Calculated properties

Crystal, Symmetry, System, Method, Remark, Result
silicon, -, "Se_Si center, net spin 1 μB at charge +1 and 0 μB at charge 0", DD-r²SCAN, such values missed their lab check, "Eem for electron capture at q = +1 (vertical, if radiative) 0.27 eV; vertical photoionization energy for electron emission from charge state 0 0.31 eV; classical (Franck-Condon) emission energy for radiative hole capture at charge 0 0.84 eV; vertical photoionization energy for hole emission from charge state +1 0.88 eV"
beta-gallium(III) oxide, C2/m, "C_O center, on the O site with 3 Ga neighbours at a mean 1.91 Å, net spin 0 μB at charge +2 and 1 μB at charge +1, in a metastable form at charge +1", HISS, one charge is never the lowest (negative U); the host also self-traps holes; such values missed their lab check, classical (Franck-Condon) emission energy for radiative hole capture at charge +1 1.97 eV; vertical photoionization energy for hole emission from charge state +2 4.86 eV
α-quartz SiO2, P3221, "Pd on Si's site, net spin 1 μB at charge -1 and 0 μB at charge -2, in a metastable form at charge -1", HSE06, a lower state was found; such energies were too low in their lab check, "Eem for electron capture at q = -1 (vertical, if radiative) 1.65 eV; vertical photoionization energy for electron emission from charge state -2 4.03 eV; classical (Franck-Condon) emission energy for radiative hole capture at charge -2 3.79 eV; vertical photoionization energy for hole emission from charge state -1 6.17 eV"
4H-SiC, P63mc, "Nb on Si's site, on the quasi-cubic site of Si, net spin 0 μB at charge +1 and 1 μB at charge 0", HSE06, such energies were too low in their lab check, "Eem for electron capture at q = +1 (vertical, if radiative) 0.70 eV; vertical photoionization energy for electron emission from charge state 0 1.42 eV; classical (Franck-Condon) emission energy for radiative hole capture at charge 0 1.72 eV; vertical photoionization energy for hole emission from charge state +1 2.44 eV"
α-Al2O3, R-3c, "interstitial Rh, net spin 2 μB at charge +1 and 1 μB at charge 0", HSE06, such energies were too low in their lab check, "Eem for electron capture at q = +1 (vertical, if radiative) 0.56 eV; vertical photoionization energy for electron emission from charge state 0 4.78 eV; classical (Franck-Condon) emission energy for radiative hole capture at charge 0 3.34 eV; vertical photoionization energy for hole emission from charge state +1 7.56 eV"
monoclinic HfO2, P21/c, "Hf-site Tc, N↑ − N↓ equivalent to 3 μB at q = 0 and 2 μB at q = -1", HISS, the host also self-traps holes; such values missed their lab check, classical (Franck-Condon) emission energy for radiative hole capture at charge -1 3.41 eV; vertical photoionization energy for hole emission from charge state 0 5.28 eV
monoclinic HZO, Pc, "W_Hf center, net spin 2 μB at charge -2 and 1 μB at charge -3", HISS, one charge is never the lowest (negative U); the host also self-traps holes; such values missed their lab check, classical (Franck-Condon) emission energy for radiative hole capture at charge -3 4.44 eV
diamond-cubic Ge, Fd-3m, "Pt on Ge's site, net spin 1 μB at charge +1 and 0 μB at charge 0", DD-r²SCAN, the spin is unsure; such values missed their lab check, "Eem for electron capture at q = +1 (vertical, if radiative) 0.54 eV; vertical photoionization energy for hole emission from charge state +1 0.17 eV"
orthorhombic disilicon dinitride oxide, Cmc2₁, "Al_Si center, net spin 1 μB at charge 0 and 0 μB at charge -1", HSE06, such energies were too low in their lab check, "Eem for electron capture at q = 0 (vertical, if radiative) 4.78 eV; vertical photoionization energy for hole emission from charge state 0 1.82 eV"
monoclinic ZrO2, P21/c, "Ru on Zr's site, net spin 2 μB at charge 0 and 1 μB at charge -1", HISS, the host also self-traps holes; such values missed their lab check, classical (Franck-Condon) emission energy for radiative hole capture at charge -1 2.22 eV; vertical photoionization energy for hole emission from charge state 0 4.10 eV
cubic yttria, Ia3̄, "v_O center, net spin 1 μB at charge +1 and 0 μB at charge 0", HISS, the host also self-traps holes; such values missed their lab check, classical (Franck-Condon) emission energy for radiative hole capture at charge 0 3.99 eV; vertical photoionization energy for hole emission from charge state +1 5.62 eV
gallium(III) nitride, -, "Re_Ga center, net spin 1 μB at charge +1 and 0 μB at charge 0", HISS, such values missed their lab check, "Eem for electron capture at q = +1 (vertical, if radiative) 0.30 eV; vertical photoionization energy for electron emission from charge state 0 1.44 eV; classical (Franck-Condon) emission energy for radiative hole capture at charge 0 2.62 eV; vertical photoionization energy for hole emission from charge state +1 3.76 eV"
gallium(III) arsenide, -, "Si_Ga–v_As complex, net spin 1 μB at charge +1 and 0 μB at charge 0", r²SCAN, one charge is never the lowest (negative U); such energies were too low in their lab check, "Eem for electron capture at q = +1 (vertical, if radiative) 0.55 eV; vertical photoionization energy for hole emission from charge state +1 0.41 eV"
cubic GaP, -, "technetium replacing gallium, N↑ − N↓ equivalent to 0 μB at q = 0 and 1 μB at q = -1", HSE06, such energies were too low in their lab check, "Eem for electron capture at q = 0 (vertical, if radiative) 0.37 eV; vertical photoionization energy for electron emission from charge state -1 0.73 eV; classical (Franck-Condon) emission energy for radiative hole capture at charge -1 1.53 eV; vertical photoionization energy for hole emission from charge state 0 1.89 eV"
c-indium(III) oxide, -, "Mo_In center, on the In site with 6 O neighbours at a mean 2.19 Å, net spin 0 μB at charge +3 and 1 μB at charge +2", DD-r²SCAN, the host also self-traps holes; such values missed their lab check, classical (Franck-Condon) emission energy for radiative hole capture at charge +2 1.00 eV; vertical photoionization energy for hole emission from charge state +3 2.88 eV
β-silicon nitride, P6₃/m, "Rhᵢ center, net spin 1 μB at charge -2 and 0 μB at charge -3", HISS, one charge is never the lowest (negative U); the same atoms are lower as another defect; such values missed their lab check, "Eem for electron capture at q = -2 (vertical, if radiative) 0.10 eV; vertical photoionization energy for electron emission from charge state -3 2.59 eV; classical (Franck-Condon) emission energy for radiative hole capture at charge -3 4.03 eV; vertical photoionization energy for hole emission from charge state -2 6.53 eV"